TaNi6In [P4/mmm]
functional: LAK
remark: doubtful: it includes the strain energy of another functional's geometry
ΔEf: -0.11 eV/atom

LaYCu2O4 [P-6m2], superlattice, 2/2 stacking
functional: SevenNet-l3i5 (machine-learned potential)
ΔEf: -2.34 eV/atom

Si2C3 [I-4m2]
functional: revTPSS
remark: doubtful: it includes the strain energy of another functional's geometry
ΔEf: -0.01 eV/atom

HfZr2NbN4 [I4/mmm]
functional: r²SCAN
ΔEf: -1.72 eV/atom

MgCd3Hg2Se6 [P3m1]
functional: AM05
ΔEf: -0.56 eV/atom

Pb2BeSSe2 [Imm2]
functional: TM
ΔEf: -0.37 eV/atom

TaSi5C4Ge2 [P3m1]
functional: GGA-PBEsol
ΔEf: 0.18 eV/atom

MoTi3CN [Amm2]
functional: GGA-PBEsol
ΔEf: -0.92 eV/atom